DFT results

According to PBE+D3, the (010) facet of BaSeS [Cc] (thickness t = 7.4 Å) (remark: doubtful: it includes the strain energy of another functional's geometry) has a surface formation energy of 0.69 J m⁻². According to vdW-DF, the (112̄0) facet of AlGaMgO₄ [R3m] (thickness t = 7.9 Å) (remark: doubtful: it includes the strain energy of another functional's geometry) has a surface formation energy of 0.94 J m⁻².